[MACE-MPA-0 (machine-learned potential)] orthorhombic NiRu7Si12 (C222): elastic Debye temperature = 533.6 K
[DFT-PBEsol] CaSc2Zn9 (C2/m): elastic Debye temperature = 370.1 K
[DFT-r2SCAN] tetragonal Pd5PtAl2 (I4/mmm): elastic Debye temperature = 325.6 K
[DFT-PBEsol] orthorhombic ZrCoGa2 (Cmcm): elastic Debye temperature = 412.2 K